Computed values

OH-terminated α-cristobalite SiO2(101) with 4.9 single Si-OH groups per nm², band of the C-C stretch of CH3 bonded to C (the lower in wavenumber of 2 such; one mode per cell) at the reacting site after the step O-H* + Ru(EtCp)(dmpd) → O-Ru(dmpd)* + EtCpH (dmpd = 2,4-dimethylpentadienyl), 1.6 nm² surface cell
functional: PBEsol
remark: not checked against measurements; the product may have lower forms
IIR per cell (E ⊥ surface): 0.0 km/mol

otherwise H-terminated Si(001)-2×1, band of the symmetric Ge-H stretch of GeH2 bonded to two Ge (one mode per cell) at the reacting site after the step Ge2H6(g) → Ge2H5* + H* (at the two atoms of one dimer (bare Si and bare Ge)), 2.4 nm² surface cell
functional: r²SCAN+rVV10
remark: not checked against measurements; the product may have lower forms
IIR per cell (E ⊥ surface): 16 km/mol

bare monoclinic HfO2(-111), band of the symmetric Hf-O stretch of O bonded to two Hf (one mode per cell) at the reacting site after the step HfCl3* → HfCl2* + Cl* (earlier: HfCl4 dissociates at its bond to Cl), 1.3 nm² cell
functional: rev-vdW-DF2
remark: not checked against measurements; the product may have lower forms
IIR per cell (E ⊥ surface): 13 km/mol

β-Si3N4(0001) with 6.0 OH and 6.0 NH per nm², band of the rock of CH3 bonded to N (mixed with the antisymmetric deformation of CH3 bonded to N; the highest in wavenumber of 3 such; 3 modes per cell) at the reacting site after the step O-H* + Hf(NMe2)4 → O-Hf(NMe2)3* + HNMe2, 1.5 nm² cell
functional: PBEsol
remark: not checked against measurements; the product may have lower forms; rough, from few k-points
integrated IR absorption intensity per cell, summed over both in-plane polarisations: 160 km/mol

bare ruthenium (0001) substrate, band of the symmetric W-F stretch of F bonded to Ru and W (one mode per cell) at the reacting site before the step WF5* → WF4* + F* (earlier: WF6 dissociates at its bond to F), 1.0 nm² surface cell
functional: r²SCAN+rVV10
remark: not checked against measurements
IIR per cell (E ⊥ surface): 5.2 km/mol

AlN(10-10), with one NH2 on each top Al and one H on each top N, band of the wag of NH2 bonded to Al (the lower in wavenumber of 2 such; 2 modes per cell) at the reacting site before the step N-H* + N-Hf(NH2)3* → (N)2Hf(NH2)2* + NH3 (earlier: HfCl4 binds at N-H and loses Cl as HCl, then NH3 replaces the grafted group's Cl with NH2, releasing HCl (three times)), 0.9 nm² cell
functional: PBEsol
remark: not checked against measurements; another conformer than in r2SCAN+rVV10
IIR per cell (E ⊥ surface): 29 km/mol

bare Mo(110), band of the rock of CH3 bonded to three Mo (mixed with the symmetric Mo-C stretch of CH3 bonded to three Mo; the lower in wavenumber of 2 such; one mode per cell) at the reacting site after the step GaMe3 → GaMe2* + Me*, 1.1 nm² cell
functional: r²SCAN+rVV10
remark: not checked against measurements; the product may have lower forms
IIR per cell (E ⊥ surface): 0.1 km/mol

amorphous InGaZnO4 surface carrying 6.9 × 10¹⁴ OH/cm², band of the rock of SiH2 bonded to two O (mixed with the bend of OH bonded to Ga and Si; one mode per cell) at the reacting site after the step O-SiH2(NHtBu)* + H2O → O-SiH2(OH)* + tBuNH2 (earlier: SiH2(NHtBu)2 binds at O-H and loses NHtBu as tBuNH2), 1.2 nm² surface cell
functional: rev-vdW-DF2
remark: not checked against measurements; one small patch, and a learned potential made the glass; the product may have lower forms
IIR per cell (E ⊥ surface): 11 km/mol